r2SCAN run on InGaZnO4 (R3m) with Ti on 25% of the Zn sites (3.1×10²¹ cm⁻³), crystal with Ga and Zn in separate layers, periodic array of neutral dopants, at the undoped r2SCAN lattice, no spin-orbit coupling (remark: not checked against measurements; dopant states pin the Fermi level, so the carrier count is an estimate; the valence band edge is ill-defined) finished: mean energy of the second-lowest majority-spin Ti d level in the conduction band (above the valence band edge) = 5.24 eV, bottom of the second-lowest majority-spin Ti d level in the conduction band (above the valence band edge) = 4.80 eV, top of the second-lowest majority-spin Ti d level in the conduction band (above the valence band edge) = 6.41 eV, filling of the second-lowest majority-spin Ti d level in the conduction band = 0.0 %, share on Ti of the second-lowest majority-spin Ti d level in the conduction band = 60 %